Computed values

Formula	Space group	Case	Method	Remark	Result
hexagonal NbSi2	P6_222, #180	tungsten dopant on a silicon site (W_Si)	r2SCAN	not checked against measurements	ΔE_f relative to the most stable W site (Nb-rich limit set by E_f = 0 for a native defect) 0.00 eV; ΔE_f relative to the most stable W site (Si-rich limit set by E_f = 0 for a native defect) 6.63 eV; relative formation energy of W (most stable site = 0) at chemical potentials midway between the two limits 3.23 eV
tetragonal Al3Ru2	I4/mmm, #139	tungsten dopant on a ruthenium site (W_Ru)	r2SCAN	not checked against measurements	ΔE_f relative to the most stable W site (Ru-rich limit set by E_f = 0 for a native defect) 3.77 eV; ΔE_f relative to the most stable W site (Al-rich limit set by E_f = 0 for a native defect) 0.21 eV; relative formation energy of W (most stable site = 0) at chemical potentials midway between the two limits 1.99 eV
tetragonal TiAl3	I4/mmm, #139	tungsten dopant on a titanium site (W_Ti), D0_22 structure	r2SCAN	not checked against measurements	ΔE_f relative to the most stable W site (Al-rich limit set by E_f = 0 for a native defect) 0.00 eV; ΔE_f relative to the most stable W site (Ti-rich limit set by E_f = 0 for a native defect) 0.00 eV; relative formation energy of W (most stable site = 0) at chemical potentials midway between the two limits 0.00 eV
tetragonal NbAl3	I4/mmm, #139	tungsten dopant on a niobium site (W_Nb), D0_22 structure	r2SCAN	not checked against measurements	ΔE_f relative to the most stable W site (Al-rich limit set by E_f = 0 for a native defect) 0.00 eV; ΔE_f relative to the most stable W site (Nb-rich limit set by E_f = 0 for a native defect) 0.02 eV; relative formation energy of W (most stable site = 0) at chemical potentials midway between the two limits 0.00 eV